Calculated properties

When Ge-substituted Pca2₁ Hf₀.₅Zr₀.₅O₂, 6.25% of cation sites (-1% biaxial strain relative to the polar phase's (111) plane, lowest-energy orientation for this phase, one Hf₁₅Zr₁₅Ge₂O₆₄ SQS cell) is calculated with HSE06 on r2SCAN+rVV10 geometries (remark: not checked against measurements), the total energy relative to the ferroelectric orthorhombic (Pca2_1) film is 0.0 meV per formula unit.
We ran LDA on Ce-substituted Pca2₁ Hf₀.₅Zr₀.₅O₂, 6.25% of cation sites (0% biaxial strain relative to the polar phase's (111) plane, lowest-energy orientation for this phase, one Hf₁₅Zr₁₅Ce₂O₆₄ SQS cell) (remark: not checked against measurements) and found that its total energy relative to the ferroelectric orthorhombic (Pca2_1) film is 0.0 meV per formula unit.
When polar orthorhombic (Pca21) HfO2 with Ce on 6.25% of the cation sites (clamped to the polar phase's (111) plane at 0% biaxial strain, in its own lowest orientation, one quasi-random Hf30Ce2O64 cell) is calculated with LDA (remark: not checked against measurements), the total energy relative to the ferroelectric orthorhombic (Pca2_1) film is 0.0 meV per formula unit.
We ran PBEsol on Ba-substituted Pbca HfO₂ (antipolar orthorhombic), Ba/(all cations) = 3.12%, compensating O vacancy site fraction = 1.56% (-1% biaxial strain relative to the polar phase's (001) plane, lowest-energy orientation for this phase, one Hf₃₁BaO₆₃ SQS cell) (remark: not checked against measurements) and found that its total energy relative to the ferroelectric orthorhombic (Pca2_1) film is -21.7 meV per formula unit.
We ran PBEsol on monoclinic Hf₀.₅Zr₀.₅O₂, space group P21/c, doped with lanthanum (6.25% of cation sites) and containing 1.56% compensating oxygen vacancies (+1% biaxial strain relative to the polar phase's (001) plane, lowest-energy orientation for this phase, one Hf₁₅Zr₁₅La₂O₆₃ SQS cell) (remark: not checked against measurements) and found that its total energy relative to the ferroelectric orthorhombic (Pca2_1) film is -27.9 meV per formula unit.
We ran r²SCAN on Si-substituted Pca2₁ HfO₂, 6.25% of cation sites (-1% biaxial strain relative to the polar phase's (111) plane, lowest-energy orientation for this phase, one Hf₃₀Si₂O₆₄ SQS cell) (remark: not checked against measurements) and found that its total energy relative to the ferroelectric orthorhombic (Pca2_1) film is 0.0 meV per formula unit.
We ran r2SCAN+rVV10 on tetragonal (P42/nmc) Hf0.5Zr0.5O2 with Ca on 3.12% of the cation sites and compensating vacancies on 1.56% of the O sites (clamped to the polar phase's (111) plane at 0% biaxial strain, in its own lowest orientation, one quasi-random Zr16Hf15CaO63 cell) (remark: this method missed its lab check) and found that its total energy relative to the ferroelectric orthorhombic (Pca2_1) film is 36.6 meV per formula unit.
We ran PBEsol on monoclinic Hf₀.₅Zr₀.₅O₂, space group P21/c, doped with aluminum (6.25% of cation sites) and containing 1.56% compensating oxygen vacancies (-3% biaxial strain relative to the polar phase's (001) plane, lowest-energy orientation for this phase, one Hf₁₅Zr₁₅Al₂O₆₃ SQS cell) (remark: not checked against measurements) and found that its total energy relative to the ferroelectric orthorhombic (Pca2_1) film is -42.1 meV per formula unit.
We ran r2SCAN+rVV10 on monoclinic Hf₀.₅Zr₀.₅O₂, space group P21/c, doped with scandium (6.25% of cation sites) and containing 1.56% compensating oxygen vacancies (+2% biaxial strain relative to the polar phase's (111) plane, lowest-energy orientation for this phase, one Hf₁₅Zr₁₅Sc₂O₆₃ SQS cell) (remark: not checked against measurements) and found that its total energy relative to the ferroelectric orthorhombic (Pca2_1) film is -8.8 meV per formula unit.
We ran HSE06 on r2SCAN+rVV10 geometries on the noncentrosymmetric orthorhombic Pca2₁ polymorph of HfO₂ (lattice-matched to the polar phase's (011) plane under 0% biaxial strain, in its own preferred orientation by energy) (remark: not checked against measurements) and found that its total energy relative to the ferroelectric orthorhombic (Pca2_1) film is 0.0 meV per formula unit.
When Y- and Nb-codoped o-ZrO₂ (Pca2₁), Y at 6.25% and Nb at 6.25% of the cation sublattice (0% biaxial strain relative to the polar phase's (001) plane, lowest-energy orientation for this phase, one Zr₂₈Y₂Nb₂O₆₄ SQS cell) is calculated with r2SCAN+rVV10 (remark: not checked against measurements), the total energy relative to the ferroelectric orthorhombic (Pca2_1) film is 0.0 meV per formula unit.
When Gd-doped tetragonal (P42/nmc) Hf₀.₅Zr₀.₅O₂ with Gd on 6.25% of cation sites and compensating vacancies on 1.56% of O sites (-1% biaxial strain relative to the polar phase's (001) plane, lowest-energy orientation for this phase, one Hf₁₅Zr₁₅Gd₂O₆₃ SQS cell) is calculated with r2SCAN+rVV10 (remark: this method missed its lab check; the tetragonal cell is distorted, and is tetragonal only on average), the total energy relative to the ferroelectric orthorhombic (Pca2_1) film is 28.7 meV per formula unit.
When Pca2₁ Hf₀.₅Zr₀.₅O₂ with 3.12% Mg on cation sites, compensated by vacancies on 1.56% of O sites (-3% biaxial strain relative to the polar phase's (111) plane, lowest-energy orientation for this phase, one Zr₁₆Hf₁₅MgO₆₃ SQS cell) is calculated with r2SCAN+rVV10 (remark: not checked against measurements), the total energy relative to the ferroelectric orthorhombic (Pca2_1) film is 0.0 meV per formula unit.
When Pca2₁ HfO₂ with 3.12% Mg on cation sites, compensated by vacancies on 1.56% of O sites (+3% biaxial strain relative to the polar phase's (111) plane, lowest-energy orientation for this phase, one Hf₃₁MgO₆₃ SQS cell) is calculated with r²SCAN (remark: not checked against measurements), the total energy relative to the ferroelectric orthorhombic (Pca2_1) film is 0.0 meV per formula unit.
We ran HSE06 on r2SCAN+rVV10 geometries on monoclinic ZrO₂ (P21/c) (lattice-matched to the polar phase's (001) plane under +3% biaxial strain, in its own preferred orientation by energy) (remark: not checked against measurements) and found that its total energy relative to the ferroelectric orthorhombic (Pca2_1) film is -129.1 meV per formula unit.
We ran PBEsol on tetragonal (P42/nmc) ZrO2 with Ge on 6.25% of the cation sites (clamped to the polar phase's (001) plane at +2% biaxial strain, in its own lowest orientation, one quasi-random Zr30Ge2O64 cell) (remark: the same calculation in r2SCAN+rVV10 missed its lab check; the tetragonal cell is distorted, and is tetragonal only on average) and found that its total energy relative to the ferroelectric orthorhombic (Pca2_1) film is -17.2 meV per formula unit.